Simulation summary

Crystal, Case, Functional, Remark, ²⁷Al nuclear quadrupole coupling constant (NQCC) [MHz], Site spin magnetisation (Voronoi-cell integration) [electrons]
AlN, "As substituting for Al, charge +1, spin 1/2, about Cs symmetry, nucleus: Al with 4 N at 1.88 to 1.90 Å, 8.01 Å from the atom with the most spin, mean of 2 alike", PBEsol on HSE06 geometries, this charge is never the stable one, 1.70, 0.002